First-principles data

LaPtNi2 (C2/m), neutral La vacancy (20-fold site), 36-atom cell, from the pure elements | PBEsol (remark: doubtful: it relaxed to a cell whose proportions differ from the given one's by over 8%) | ΔE_f 2.97 eV
ordered InP₀.₅Sb₀.₅ (No. 1), V_In× (site 2 of 4), 32-atom cell, from the pure elements | LDA (remark: doubtful: it includes the strain energy of another functional's geometry) | ΔE_f 2.77 eV
CaPb4S5 (I4/m), neutral S vacancy (next to 1 Ca and 5 Pb), 30-atom cell, from the pure elements | N12 (remark: doubtful: it includes the strain energy of another functional's geometry) | ΔE_f 2.28 eV
Sr-Zn-Ga compound SrZn₃Ga (No. 107), Znᵢ×, 25-atom cell, from the pure elements | WC (remark: doubtful: it includes the strain energy of another functional's geometry) | ΔE_f 1.08 eV
titanium chromium carbide (TiCrC) (No. 160), Crᵢ×, 36-atom cell, from the pure elements | PBEsol | ΔE_f 2.78 eV
Ca₂Mn₂O₂SSe (No. 1), V_Se×, 32-atom cell, from the pure elements | r²SCAN | ΔE_f 3.99 eV
GeSi3 (P31m), neutral Ge vacancy (site 2 of 2), 72-atom cell, Si-rich | SevenNet-0 (machine-learned potential) | ΔE_f 2.43 eV
chromium boride (CrB₂) (No. 194), V_B× (site 3 of 3), 48-atom cell, B-rich | MS0 (remark: doubtful: it includes the strain energy of another functional's geometry) | ΔE_f 2.09 eV